First-principles data

1. CN$_2$TiW$_2$ in No. 156, at 2 GPa: DFT-LDA theoretical energy gap 0.00 eV
2. Nb2SeTe3, sheet, -0.8% uniaxial strain along a shortest lattice vector: GGA-PBEsol theoretical energy gap 0.00 eV
3. Ag$_2$Al$_2$S$_3$Se in No. 5, biaxial ε$_∥$ = -1.5%, (001) plane: GGA-PBEsol theoretical energy gap 1.69 eV
4. Al$_4$As$_4$GaP in No. 160, biaxially strained by +2% in the (0001) plane, cell otherwise fixed: HSEsol theoretical energy gap 1.74 eV